First-principles data

DFT (PBEsol) gives IrCoAl2 (space group Fm-3m) (+1% uniaxial strain along [111]) a density of states within about 0.2 eV of the Fermi energy of 0.390 states/eV per atom, an average Fermi velocity of 3.602 10⁵ m/s, an energy relative to the unstrained structure of 1.261 meV/atom and a tension-positive uniaxial stress of 3.241 GPa.
DFT (PBE) gives a sheet of SnPt$_{2}$SSe$_{5}$ (-0.5% uniaxial strain in its plane, at right angles to a shortest lattice vector) (remark: doubtful) an ionization potential of 5.6 eV.
HSE06 hybrid DFT predicts that ceria (cerium dioxide) (space group Fm$\bar{3}$m, No. 225) (+1.5% biaxial strain in the (111) plane) has a calculated band gap E$_{g}$ of 3.6 eV. Experimentally, unstrained CeO2 (Fm-3m) has a band gap of 3.2 eV (approximate value).
DFT (PBE) predicts that Sr4AlSbO8 (space group C2/m) (remark: without LO-TO splitting) has an ω$_{max}$(Γ) of 741 cm⁻¹.